SiClF* → SiCl* + F* on the Si-terminated C54-TiSi₂(111) surface by optB88-vdW//rev-vdW-DF2 (remark: the same calculation in rev-vdW-DF2 missed its lab check) -> forward barrier Ea,fwd, referenced to the adsorbed reactant 0.86 eV
clean NiAl(110), C atom (bonded to 3 F and C) of intact adsorbed CF3COOH, adsorbate coverage of 1.08 per nm² by r²SCAN on r²SCAN+rVV10 geometries -> Bader effective charge of carbon in the ground state 1.82 e, Bader charge on core-ionised C, counting the hole's positive charge 0.86 e, gain in QTAIM electron population of the adsorbate due to the core hole (exaggerates the charge transfer) 0.51